Within hybrid DFT (HSE06), Si substituting for Sn in stannite Cu2HgSnSe4 (space group I-42m) (1 in 5) is found to have a calculated widest gap near the Fermi level of 0.414 eV and a calculated gap between filled and empty levels of 0.414 eV. In experiments on undoped Cu2HgSnSe4 (tetragonal, I-42m), the band gap is 0.17 eV.
monoclinic AsP3Se6 (space group Cm, #8) was studied in r²SCAN+D3(BJ), where its energy of formation equals 0.01 eV/atom.
Within hybrid DFT (HSE06), a tetragonal Al2Ga2Ca(100) slab (space group P4/nmm, #129) (6.4 Å slab) is found to have a work function of 4.06 eV.
Within DFT (r2SCAN), a cubic FeTa(110) slab (space group Pm-3m, #221) (10.7 Å slab) is found to have a density of states within about 0.2 eV of the Fermi level of 0.815 states/eV per atom, a spin polarisation near the Fermi level of 25.56 % and a largest spin moment on one atom of 1.528 μB.
Neutral Zn on the Cd site (Zn_{Cd}) (site 1 of 3) in rhombohedral Zn4Cd3O7 (space group R3m, #160) (42 atoms per supercell, pure elements as reference) was studied in GAM (remark: doubtful: it includes the strain energy of another functional's geometry), where its defect formation energy equals -1.45 eV.
Within hybrid DFT (HSE06), Br at the O position (Br_{O}) (4-fold site) in monoclinic BaSiP2O8 (space group C2/m, #12) (1 out of 24) (remark: doubtful: two programs disagree under PBEsol) is found to have a substitution energy of 5.27 eV.
an orthorhombic Pt2Co(001) slab (space group Cmcm, #63) (7.6 Å slab) was studied in DFT-PBEsol, where its density of states within about 0.2 eV of the Fermi level equals 1.383 states/eV per atom, its spin polarisation near the Fermi level equals -50.38 % and its largest spin moment on one atom equals 2.090 μB.
Within DFT (LDA), a hexagonal La2RbCsO4(11-20) slab (space group P-6m2, #187) (5.6 Å slab) is found to have an ionization energy of 2.55 eV.
Within DFT-PBEsol, Ir at the vanadium position (Ir_{V}) in vanadium aluminium carbide MAX phase (1 out of 16) is found to have a density of states within about 0.4 eV of the Fermi level of 0.570 states/eV per atom.
Within DFT-PBEsol, a monoclinic LuSeO3F(010) slab (space group P21/m, #11) (10.3 Å slab) is found to have a surface energy of 0.46 J/m2.
Within r²SCAN+SOC, rhombohedral TiHf5N6 (space group R32, #155) is found to have a density of states within about 0.4 eV of the Fermi level of 0.268 states/eV per atom.
Within hybrid DFT (HSE06), a tetragonal Bi3Sr4Ba2O2(101) slab (space group I4/mmm, #139) (9.9 Å slab) is found to have a density of states within about 0.2 eV of the Fermi level of 0.585 states/eV per atom.
Fe at the Ir position (Fe_{Ir}) in L10 IrV (space group P4/mmm, #123) (1 out of 16) was studied in hybrid DFT (HSE06) (remark: doubtful: the cells may differ in a second way, such as a distortion that only some of them made, so their differences needn't come from the stated change), where its density of states within about 0.4 eV of the Fermi level equals 0.534 states/eV per atom.
Within SevenNet-0 (machine-learned potential), tetragonal Ga4Ge2SeS (space group I-4, #82) is found to have a shear modulus (Hill average) of 10.73 GPa, a Young's modulus (Hill average) of 29.57 GPa, a highest zone-centre vibration of the computed cell of 195.5 cm⁻¹, an energy of mixing from Ga2GeS and Ga2GeSe in the I-42d structure of 0.283 meV/atom, a Poisson's ratio (Hill average) of 0.379 and a longitudinal speed of sound in a polycrystal of 3.421 km/s.
monoclinic Ga2Zn3La2 (space group C2/m, #12) was studied in DFT (LDA), where its density of states within about 0.4 eV of the Fermi level equals 0.573 states/eV per atom.
Within hybrid DFT (HSE06), tetragonal NiRuSrSi2 (space group I-4m2, #119) (remark: doubtful: it includes the strain energy of another functional's geometry) is found to have an energy of formation of -0.67 eV/atom.